Computed values

Compound & Symmetry & System & Theory & Remark & Result \\
\hline
hexagonal LaAgO$_2$ & P$\bar{6}$m2, No. 187 & ε$_{biax}$ = -4.5% in the (0001) plane, all other strains zero & PW91 & doubtful: it includes the strain energy of another functional's geometry & energy difference ΔE with respect to the unstrained lattice 48.79 meV/atom \\
tetragonal BaSe$_3$ & P$\bar{4}$2$_1$m, No. 113 & +3% [100] uniaxial strain & GGA-PBEsol & - & energy difference ΔE with respect to the unstrained lattice 2.562 meV/atom; uniaxial tensile stress (negative in compression) 1.013 GPa \\
4H-SiC & - & ε$_{biax}$ = +4.5% in the (0001) plane, all other strains zero & GFN1-xTB (tight binding) & - & energy difference ΔE with respect to the unstrained lattice 67.38 meV/atom; average in-plane normal stress (+ tensile, − compressive) 19.26 GPa \\
beta-Sn3N4 & P63/m & +1.5% uniaxial strain along [0001] & PET-MAD-S 1.6 (machine-learned potential) & - & energy difference ΔE with respect to the unstrained lattice 2.427 meV/atom; uniaxial tensile stress (negative in compression) 3.132 GPa \\
trigonal ordered Mg$_{0.5}$Zn$_{0.5}$Se & P3m1, No. 156 & ε$_{biax}$ = +1.6% in the (0001) plane, all other strains zero & PET-MAD-S 1.6 (machine-learned potential) & - & energy difference ΔE with respect to the unstrained lattice 4.640 meV/atom; average in-plane normal stress (+ tensile, − compressive) 1.829 GPa \\
ScHfCu2 & P4/mmm & +0.5% uniaxial strain along [100] & MACE-MPA-0 (machine-learned potential) & - & energy difference ΔE with respect to the unstrained lattice 0.122 meV/atom; uniaxial tensile stress (negative in compression) 0.455 GPa \\
trigonal ordered MoS$_{0.25}$Se$_{1.75}$ & P3m1, No. 156 & under biaxial strain of -1.2% in the (0001) plane & GFN1-xTB (tight binding) & doubtful: it relaxed to a cell whose proportions differ from the given one's by over 8% & energy difference ΔE with respect to the unstrained lattice 2.849 meV/atom; average in-plane normal stress (+ tensile, − compressive) -1.954 GPa \\
tetragonal SnPbSeTe & P4/mmm, No. 123 & +3% [001] uniaxial strain & DFT-LDA & - & energy difference ΔE with respect to the unstrained lattice 10.34 meV/atom; uniaxial tensile stress (negative in compression) 3.586 GPa \\